At the PBEsol level, cadmium aluminate (CdAl2O4) in P-42m shows a formation energy of -2.40 eV/atom. Experiment gives CdAl2O4 (phase not stated) a formation enthalpy of -1919 kJ/mol (298 K).